Calculated properties

PaSr$_2$K$_3$Te$_6$ (C2/m, No. 12) by r²SCAN+rVV10 shifted to the HSE06 gap -> refractive index at 589 nm (nearly perpendicular to the ab plane) 2.50, refractive index at 589 nm (along b) 2.64, refractive index at 589 nm (at 3° from a) 2.64
PuCu$_2$Br$_8$ (C2/m, No. 12) by r²SCAN+rVV10 shifted to the HSE06 gap -> refractive index at 589 nm (at 28° from c) 1.46, refractive index at 589 nm (along b) 1.93, refractive index at 589 nm (at 42° from a) 5.01
C$_{12}$H$_{15}$NO$_5$S (P2$_1$, No. 4) by r²SCAN+rVV10 shifted to the HSE06 gap -> refractive index at 589 nm (at 28° from c) 1.58, refractive index at 589 nm (along b) 1.73, refractive index at 589 nm (at 40° from a) 1.77
2,5-dithiobiurea (C2/c, No. 15) by r²SCAN+rVV10 shifted to the HSE06 gap -> refractive index at 589 nm (along b) 1.78, refractive index at 589 nm (at 35° from a) 1.81, refractive index at 589 nm (at 54° from c) 2.11
TaAgO$_2$F$_2$ (P2$_1$/m, No. 11) by r²SCAN shifted to the HSE06 gap -> refractive index at 589 nm (at 40° from a) 1.76, refractive index at 589 nm (along b) 1.87, refractive index at 589 nm (at 37° from c) 1.97
HfCe$_3$Rb$_3$S$_8$ (R-3m, No. 166) by r²SCAN+rVV10 shifted to the HSE06 gap -> refractive index at 589 nm (across c) 2.14, refractive index at 589 nm (along c) 1.98
ZrNa$_2$Ge$_2$O$_7$ (P-1, No. 2) by r²SCAN shifted to the HSE06 gap -> refractive index at 589 nm (at 16° from b) 1.73, refractive index at 589 nm (at 26° from c) 1.76, refractive index at 589 nm (at 27° from a) 1.78
RhInO$_3$ perovskite by r²SCAN shifted to the HSE06 gap -> refractive index at 589 nm (along a) 2.85, refractive index at 589 nm (along b) 2.91, refractive index at 589 nm (along c) 2.83
Tm$_2$PrTl$_3$Se$_6$ (C2/m, No. 12) by r²SCAN+rVV10 shifted to the HSE06 gap -> refractive index at 589 nm (along b) 2.97, refractive index at 589 nm (along a) 2.97, refractive index at 589 nm (perpendicular to the ab plane) 3.07
ordered K$_{0.5}$Li$_{0.5}$GaBr$_4$ (R-3, No. 148) by r²SCAN+rVV10 shifted to the HSE06 gap -> refractive index at 589 nm (across c) 1.89, refractive index at 589 nm (along c) 1.87
V$_2$NaO$_4$ (Pmc2$_1$, No. 26) by r²SCAN+U shifted to the HSE06 gap -> refractive index at 589 nm (along a) 2.88, refractive index at 589 nm (along b) 2.22, refractive index at 589 nm (along c) 2.60
UYSi$_2$O$_8$ (I-4m2, No. 119) by r²SCAN+U shifted to the HSE06 gap -> refractive index at 589 nm (across c) 1.94, refractive index at 589 nm (along c) 2.00
MgCs$_2$H$_4$ (I4/mmm, No. 139) by r²SCAN shifted to the HSE06 gap -> refractive index at 589 nm (across c) 1.88, refractive index at 589 nm (along c) 1.87
AgNaSe (P4/nmm, No. 129) by r²SCAN shifted to the HSE06 gap -> refractive index at 589 nm (across c) 2.58, refractive index at 589 nm (along c) 2.95
NbAg$_2$LiSe$_4$ (P-42m, No. 111) by r²SCAN+rVV10 shifted to the HSE06 gap -> refractive index at 589 nm (across c) 2.62, refractive index at 589 nm (along c) 2.56
NaC3H2O3N3·H2O (P-1) by r²SCAN+rVV10 shifted to the HSE06 gap -> refractive index at 589 nm (at 28° from a) 1.43, refractive index at 589 nm (at 15° from b) 1.75, refractive index at 589 nm (at 19° from c) 1.83
Cu$_6$TeSe$_2$ (C2/c, No. 15) by r²SCAN shifted to the HSE06 gap -> refractive index at 589 nm (at 15° from c) 3.89, refractive index at 589 nm (at 16° from a) 4.39, refractive index at 589 nm (along b) 4.99
Rb4Dy3NpS8 (R-3m) by r²SCAN+rVV10 shifted to the HSE06 gap -> refractive index at 589 nm (across c) 2.53, refractive index at 589 nm (along c) 2.15
CsNa3TiO4 (P-1) by r²SCAN shifted to the HSE06 gap -> refractive index at 589 nm (at 31° from b) 1.74, refractive index at 589 nm (at 25° from c) 1.75, refractive index at 589 nm (nearly perpendicular to the bc plane) 1.76
Sb$_6$O$_{13}$ (P2$_1$/m, No. 11) by r²SCAN shifted to the HSE06 gap -> refractive index at 589 nm (at 18° from a) 2.04, refractive index at 589 nm (at 17° from c) 2.08, refractive index at 589 nm (along b) 2.10
Li4MnSn2Se7 (Cc) by r²SCAN+rVV10 shifted to the HSE06 gap -> refractive index at 589 nm (along b) 2.50, refractive index at 589 nm (at 10° from c) 2.52, refractive index at 589 nm (nearly perpendicular to the bc plane) 2.54
Rh$_3$LiCs$_2$F$_{12}$ (R-3m, No. 166) by r²SCAN shifted to the HSE06 gap -> refractive index at 589 nm (across c) 1.78, refractive index at 589 nm (along c) 1.70
PdZnCuO$_4$ (Imma, No. 74) by r²SCAN shifted to the HSE06 gap -> refractive index at 589 nm (along a) 2.68, refractive index at 589 nm (along b) 2.74, refractive index at 589 nm (along c) 2.74
CuCa$_2$TeO$_6$ (P2$_1$/c, No. 14) by r²SCAN shifted to the HSE06 gap -> refractive index at 589 nm (at 25° from a) 1.97, refractive index at 589 nm (along b) 1.98, refractive index at 589 nm (at 11° from c) 2.02
CuYBaSe$_3$ (P2$_1$/m, No. 11) by r²SCAN+rVV10 shifted to the HSE06 gap -> refractive index at 589 nm (at 24° from a) 2.62, refractive index at 589 nm (along b) 2.74, refractive index at 589 nm (at 40° from c) 2.78
NpAlNaO$_5$ (C2/c, No. 15) by r²SCAN shifted to the HSE06 gap -> refractive index at 589 nm (along b) 1.95, refractive index at 589 nm (at 10° from a) 1.96, refractive index at 589 nm (nearly perpendicular to the ab plane) 2.02
K2Ga2O(BO3)2 (P321) by r²SCAN shifted to the HSE06 gap -> refractive index at 589 nm (across c) 1.60, refractive index at 589 nm (along c) 1.56
NaH$_2$AsO$_4$·H$_2$O (P2$_1$/m, No. 11) by r²SCAN+rVV10 shifted to the HSE06 gap -> refractive index at 589 nm (along b) 1.56, refractive index at 589 nm (at 9° from a) 1.57, refractive index at 589 nm (nearly perpendicular to the ab plane) 1.60 [experiment: NaH2AsO4(H2O) (phase not stated): refractive index 1.5535 (at 589 nm, anisotropic crystal)]
Bi2(SO4)(TeO3)2 (C2/c) by r²SCAN shifted to the HSE06 gap -> refractive index at 589 nm (at 7° from a) 2.02, refractive index at 589 nm (along b) 2.07, refractive index at 589 nm (nearly perpendicular to the ab plane) 2.15
Cm(OH)$_2$Br (P2$_1$/m, No. 11) by r²SCAN shifted to the HSE06 gap -> refractive index at 589 nm (perpendicular to the bc plane) 1.93, refractive index at 589 nm (along b) 1.96, refractive index at 589 nm (along c) 1.98
TiBiTeO$_6$ (P-31c, No. 163) by r²SCAN shifted to the HSE06 gap -> refractive index at 589 nm (across c) 1.60, refractive index at 589 nm (along c) 2.35
BiBa$_4$PO (I4mm, No. 107) by r²SCAN+rVV10 shifted to the HSE06 gap -> refractive index at 589 nm (across c) 3.24, refractive index at 589 nm (along c) 3.59